Computed values

r2SCAN meta-GGA gives Ti in hcp Ru at the symmetric tilt grain boundary with boundary plane (11-23) and rotation axis [1-100] (substitutional at a Ru site 2.0 Å from the GB plane, one solute per 0.83 nm²) (remark: this method missed its lab check) a segregation energy relative to a substitutional site in bulk Ru (negative = favorable segregation) of -0.10 eV.